Within r²SCAN, TiRu2AgAl2 in Cmmm is found to have a density ρ of 7.946 g/cm3, a mean nearest-neighbor separation of 2.590 Å, an a-axis length of 4.378 Å, a cell length b of 12.58 Å, a cell length c of 3.126 Å and an average of the 8 shortest interatomic distances from the Ag site of 2.692 Å.
Ag2ZnGa in Cmmm was studied in r²SCAN, where its density ρ equals 8.997 g/cm3, its mean nearest-neighbor separation equals 2.801 Å, its a-axis length equals 5.814 Å, its cell length b equals 7.532 Å, its cell length c equals 2.957 Å and its average of the 12 shortest interatomic distances from the Ga site equals 2.845 Å.